scalar-relativistic PBE0 predicts that an isolated pair of neutral Fe and Te atoms (lowest electronic state found, head-on collision, by centre-of-mass energy) (remark: not checked against measurements) has an apsis of the collision at 1 eV of 1.846 Å, an apsis of the collision at 3 eV of 1.762 Å, an apsis of the collision at 10 eV of 1.596 Å, an apsis of the collision at 30 eV of 1.381 Å, an apsis of the collision at 100 eV of 1.107 Å and an apsis of the collision at 300 eV of 0.862 Å.
scalar-relativistic Hartree-Fock predicts that a free pair of neutral titanium and antimony atoms (lowest electronic state found, head-on collision, by centre-of-mass energy) (remark: not checked against measurements) has an apsis of the collision at 1 eV of 2.336 Å, an apsis of the collision at 3 eV of 2.103 Å, an apsis of the collision at 10 eV of 1.768 Å, an apsis of the collision at 30 eV of 1.467 Å, an apsis of the collision at 100 eV of 1.147 Å and an apsis of the collision at 300 eV of 0.861 Å.
scalar-relativistic Hartree-Fock predicts that an isolated pair of neutral Si and Re atoms (lowest electronic state found, head-on collision, by centre-of-mass energy) (remark: not checked against measurements) has an apsis of the collision at 1000 eV of 0.565 Å and an apsis of the collision at 3000 eV of 0.3959 Å.
scalar-relativistic Hartree-Fock predicts that an isolated pair of neutral Si and La atoms (lowest electronic state found, head-on collision, by centre-of-mass energy) (remark: not checked against measurements) has an apsis of the collision at 1000 eV of 0.565 Å and an apsis of the collision at 3000 eV of 0.3802 Å.
scalar-relativistic CCSD(T) gives a free pair of neutral manganese and indium atoms (lowest electronic state found, head-on collision, by centre-of-mass energy) (remark: not checked against measurements; less sure, as one determinant describes the pair poorly) an apsis of the collision at 30 eV of 1.409 Å.
scalar-relativistic r²SCAN gives a free pair of neutral iron and ruthenium atoms (lowest electronic state found, head-on collision, by centre-of-mass energy) (remark: not checked against measurements) an apsis of the collision at 1 eV of 1.614 Å, an apsis of the collision at 3 eV of 1.541 Å, an apsis of the collision at 10 eV of 1.393 Å, an apsis of the collision at 30 eV of 1.220 Å, an apsis of the collision at 100 eV of 1.003 Å and an apsis of the collision at 300 eV of 0.799 Å.
scalar-relativistic PBE0 predicts that a free pair of neutral argon and zinc atoms (lowest electronic state found, head-on collision, by centre-of-mass energy) (remark: not checked against measurements) has an apsis of the collision at 1 eV of 2.316 Å, an apsis of the collision at 3 eV of 1.917 Å, an apsis of the collision at 10 eV of 1.543 Å, an apsis of the collision at 30 eV of 1.251 Å, an apsis of the collision at 100 eV of 0.948 Å and an apsis of the collision at 300 eV of 0.711 Å.
scalar-relativistic PBE0 gives a free pair of neutral germanium and palladium atoms (lowest electronic state found, head-on collision, by centre-of-mass energy) (remark: not checked against measurements) an apsis of the collision at 1000 eV of 0.627 Å and an apsis of the collision at 3000 eV of 0.454 Å.